Calculated properties

According to DFT-r2SCAN, Zr diffusing interstitially in hexagonal La<sub>2</sub>O<sub>3</sub> (P-3m1, #164) (path: the lowest for long-range travel within one plane, charge +2) (remark: a rival form or path lies close; the supercell may bias an open shell's anisotropy; not checked against measurements) has a migration barrier at a hydrostatic volume change of -1.5% of 2.410 eV, a migration barrier at a hydrostatic volume change of +1.5% of 1.912 eV, a migration barrier at +2% biaxial strain in the (001) plane of 2.635 eV, a migration barrier at -1% strain under uniaxial stress along [100] in the most favourable orientation of 2.053 eV and a migration barrier at +1% strain under uniaxial stress along [100] in the most favourable orientation of 2.156 eV.
According to DFT-r2SCAN, Ga diffusing interstitially in zinc-blende AlAs (path: the lowest for long-range travel, charge +1) (remark: not checked against measurements) has a migration barrier at a hydrostatic volume change of -1.5% of 1.424 eV, a migration barrier at a hydrostatic volume change of +1.5% of 1.304 eV, a migration barrier at -2% biaxial strain in the (001) plane in the most favourable orientation of 1.399 eV, a migration barrier at -1% strain under uniaxial stress along [110] in the most favourable orientation of 1.319 eV and a migration barrier at +1% strain under uniaxial stress along [110] in the most favourable orientation of 1.268 eV.